First-principles data

compound, symmetry, case, functional, remark, result
Ba2ZnReO6, Fm-3m, "Sr substituting for Ba, 1 in 8", r2SCAN meta-GGA, -, substitution energy E_sub 0.08 eV
LaFe2Si(11-20) slab, R-3m, t_film = 6.1 Å, PET-OMat-S (machine-learned potential), -, surface energy γ 1.48 J/m^2
CaMgBi, I4/mmm, "(100) surface, 6.8 Å film", r2SCAN meta-GGA, doubtful, mean density of states in a window of roughly ±0.2 eV centred on E_F 0.402 states/eV per atom
ordered Zr0.5Ti0.5Si2(010) slab, P-1, t_film = 10.0 Å, HSEsol, -, mean density of states in a window of roughly ±0.2 eV centred on E_F 0.331 states/eV per atom